DFT results

Formula & Space group & Case & Functional & Remark & Result & expt. \\
\hline
delta-titanium(II) hydride & - & ε_[111] = +2.4%, uniaxial & SCAN & - & DOS near EF (about ±0.2 eV) 0.442 states/eV per atom; Fermi velocity averaged over the Fermi surface 2.067 10⁵ m/s; ΔE vs. the undeformed cell -1.880 meV/atom; uniaxial tensile stress (negative in compression) -1.569 GPa & - \\
CoGeTi & P-62m & biaxial ε∥ = -0.75%, (0001) plane & DFT (PBEsol) & - & DOS near EF (about ±0.2 eV) 0.819 states/eV per atom; largest atomic spin magnetic moment 0.001 μB & - \\
GeMgY & Cmcm & - & DFT-LDA & - & DOS near EF (about ±0.2 eV) 0.551 states/eV per atom & - \\
H2TiZr & Pmmm & ε_[010] = +2%, uniaxial & r2SCAN meta-GGA & - & DOS near EF (about ±0.2 eV) 0.476 states/eV per atom; Fermi velocity averaged over the Fermi surface 3.264 10⁵ m/s & - \\
AgAlCuPd & F-43m & cell parameters taken from AgCuPdSn & DFT (PBEsol) & - & DOS near EF (about ±0.2 eV) 0.355 states/eV per atom; Fermi velocity averaged over the Fermi surface 10.32 10⁵ m/s; G_VRH 16.09 GPa; aggregate Young's modulus Y (VRH) 45.14 GPa; C11 79.30 GPa; C12 76.92 GPa & - \\
Se2Sn3Te4 & P3m1 & - & PBE+D3(BJ) & - & DOS near EF (about ±0.2 eV) 0.534 states/eV per atom & - \\
ThCu2Sn2 & P4/nmm & +2% biaxial strain in the (001) plane & DFT (PBEsol) & doubtful & DOS near EF (about ±0.2 eV) 0.352 states/eV per atom & - \\
LiO4Sn3 & Cmmm & at p = 20 GPa & WC & - & DOS near EF (about ±0.2 eV) 0.250 states/eV per atom & - \\
N2TiZr & R-3m & - & DFT-LDA & - & DOS near EF (about ±0.2 eV) 0.378 states/eV per atom & - \\
MoTaS2Se2 & P-6m2 & on the lattice of MoReS2Se2 & PBE+D3(BJ) & - & DOS near EF (about ±0.2 eV) 0.687 states/eV per atom & - \\
Ni3Pb2Se2 shandite & - & biaxial ε∥ = +1.5%, (10-10) plane & DFT (PBE) & - & DOS near EF (about ±0.2 eV) 0.546 states/eV per atom; ΔE vs. the undeformed cell 2.052 meV/atom; half-trace of the in-plane stress tensor (compression negative) 1.067 GPa & - \\
hexagonal vanadium disilicide & - & (0001) biaxial strain, ε∥ = +3%, ε⊥ = 0 & DFT (PBEsol) & - & DOS near EF (about ±0.2 eV) 0.570 states/eV per atom; ΔE vs. the undeformed cell 28.91 meV/atom; half-trace of the in-plane stress tensor (compression negative) 11.61 GPa & - \\
L10 titanium monoaluminide & - & cell parameters taken from TiGa & r2SCAN meta-GGA & - & DOS near EF (about ±0.2 eV) 0.788 states/eV per atom; Fermi velocity averaged over the Fermi surface 4.122 10⁵ m/s; G_VRH 82.11 GPa; aggregate Young's modulus Y (VRH) 206.2 GPa; C11 233.6 GPa; C12 77.17 GPa & unstrained TiAl (γ, P4/mmm): shear modulus = 75.7 GPa (298 K), Young's modulus = 170 GPa (approximate value) \\
ZrTi4N5 & I4/m & - & DFT (PBEsol) & - & DOS near EF (about ±0.2 eV) 0.429 states/eV per atom & - \\
AlNi2 & P-3m1 & ε_[11-20] = +4.5%, uniaxial & r2SCAN+rVV10 & - & DOS near EF (about ±0.2 eV) 0.497 states/eV per atom; ΔE vs. the undeformed cell 5.273 meV/atom; uniaxial tensile stress (negative in compression) 5.668 GPa & - \\
SiTi & I-4m2 & - & DFT-LDA & - & DOS near EF (about ±0.2 eV) 0.379 states/eV per atom; Fermi velocity averaged over the Fermi surface 4.288 10⁵ m/s & - \\
LiCaMg2 & P4/mmm & +3.6% biaxial strain in the (001) plane, other dimensions held & PBE+D3(BJ) & - & DOS near EF (about ±0.2 eV) 0.558 states/eV per atom; half-trace of the in-plane stress tensor (compression negative) 1.908 GPa & - \\
NbN (niobium(III) nitride) & Fm-3m & - & PW91 & - & DOS near EF (about ±0.2 eV) 0.499 states/eV per atom; Fermi velocity averaged over the Fermi surface 8.168 10⁵ m/s & - \\
PbTe2Zn & R-3m & at p = 1 GPa & DFT (PBE) & - & DOS near EF (about ±0.2 eV) 0.186 states/eV per atom; Fermi velocity averaged over the Fermi surface 5.799 10⁵ m/s & - \\
CrN (chromium(III) nitride) & P-6m2 & biaxial ε∥ = +1.2%, (11-20) plane & AM05 & - & DOS near EF (about ±0.2 eV) 0.659 states/eV per atom; Fermi velocity averaged over the Fermi surface 3.453 10⁵ m/s; ΔE vs. the undeformed cell 6.521 meV/atom; half-trace of the in-plane stress tensor (compression negative) 11.24 GPa & - \\
fcc copper & - & - & PBE+D3(BJ) & - & DOS near EF (about ±0.2 eV) 0.290 states/eV per atom; Fermi velocity averaged over the Fermi surface 11.26 10⁵ m/s; G_VRH 59.55 GPa; aggregate Young's modulus Y (VRH) 158.8 GPa; Hill-averaged Poisson ratio 0.333; isotropic aggregate VP 5.099 km/s & shear modulus = 46.4 GPa (annealed), Young's modulus = 129.8 GPa (fcc), Poisson's ratio = 0.33 (fcc, approximate), longitudinal speed of sound = 4660 m/s (ultrasonic) \\
1T-PtSe2 & P-3m1 & +0.5% biaxial strain in the (0001) plane & DFT (PBE) & - & DOS near EF (about ±0.2 eV) 0.231 states/eV per atom; Fermi velocity averaged over the Fermi surface 4.806 10⁵ m/s & - \\
Co3Fe4Mn & Im-3m & - & DFT-LDA & - & DOS near EF (about ±0.2 eV) 1.032 states/eV per atom; spin polarization P close to the Fermi level 0.47 %; largest atomic spin magnetic moment 2.426 μB & - \\
Ca2Y2CAs2 & P-6m2 & - & DFT (PBE) & doubtful & DOS near EF (about ±0.2 eV) 0.105 states/eV per atom & - \\
Ga2Ir2Sb2Y3 & C2/m & ε_[001] = +1.5%, uniaxial & DFT (PBEsol) & - & DOS near EF (about ±0.2 eV) 0.459 states/eV per atom; ΔE vs. the undeformed cell 1.635 meV/atom; uniaxial tensile stress (negative in compression) 1.787 GPa & - \\
AuPd2 & Cmcm & at p = 8 GPa & DFT (PBEsol) & - & DOS near EF (about ±0.2 eV) 1.206 states/eV per atom & - \\
MnCoPt3Pd3 & P-4m2 & on the lattice of MnCoPt3Ni3 & WC & - & DOS near EF (about ±0.2 eV) 1.161 states/eV per atom; spin polarization P close to the Fermi level -23.04 %; largest atomic spin magnetic moment 3.571 μB & - \\
Bi4CdGa4Pt & C222 & at p = 4.5 GPa & r2SCAN meta-GGA & - & DOS near EF (about ±0.2 eV) 0.428 states/eV per atom & - \\
Ti (titanium) & P6/mmm & - & r2SCAN meta-GGA & - & DOS near EF (about ±0.2 eV) 0.790 states/eV per atom; Fermi velocity averaged over the Fermi surface 2.266 10⁵ m/s; ΔE vs. HCP -14.90 meV/atom & - \\
γ''-iron mononitride & - & biaxial ε∥ = -1.2%, (001) plane & r2SCAN meta-GGA & - & DOS near EF (about ±0.2 eV) 0.551 states/eV per atom; Fermi velocity averaged over the Fermi surface 4.050 10⁵ m/s; ΔE vs. the undeformed cell 2.575 meV/atom; half-trace of the in-plane stress tensor (compression negative) -3.469 GPa & - \\
MoN2W & P63/mmc & - & DFT (PBEsol) & - & DOS near EF (about ±0.2 eV) 0.355 states/eV per atom & - \\
Ge2PbTa & P-4m2 & - & DFT (PBEsol) & - & DOS near EF (about ±0.2 eV) 0.616 states/eV per atom; Fermi velocity averaged over the Fermi surface 4.737 10⁵ m/s & - \\